DFT results

r2SCAN predicts that a vacancy of Ti in C54 TiSi2 (Fddd) (remark: not checked against measurements) has a minimum principal component of the elastic dipole tensor (positive = expansive) of -5.5 eV, a middle principal value of the elastic dipole tensor Pij (positive = expands the crystal) of -1.8 eV and a largest principal value of the elastic dipole tensor (positive for lattice expansion) of -1.7 eV.